Simulation summary

| compound | symmetry | system | method | cell volume per atom [A^3/atom] |
|---|---|---|---|---|
| InGaS3 | R3c | +3% biaxial strain in the (0001) plane | r²SCAN | 21 |
| HfCoGa | P-62m | - | GGA-PBEsol | 15 |